Simulation summary

With RPBE on rescaled PBEsol geometries, we obtain for the (113) surface of CoSi2 (fluorite structure, unreconstructed, terrace ending in a whole Si-Co-Si layer, vicinal to (111), third lowest-energy edge termination in PBEsol at midway chemical potentials, whose least coordinated atom is Co with 4 neighbours, with 1 fewer Si atom per period than the crystal and its terraces would have) (remark: not checked against measurements) a surface energy γ (chemical potentials midway between the pure elements' limits) of 2.0 J m⁻². With one-shot HSE06 on r2SCAN+rVV10 orbitals and geometries, we obtain for an unsupported 5-cation-layer ZrO2 (-111) slab cleaved from the monoclinic P21/c phase (H2O coverage of 5 per 44 Å² on each side) (remark: the same calculation in r2SCAN+rVV10 missed its lab check) a surface energy γ (mean of both faces, relative to the crystal and free H2O at 0 K) of -0.5 J m⁻² and an energy of adsorption on the initially bare film, per H2O (negative when energetically favoured) of -0.871 eV.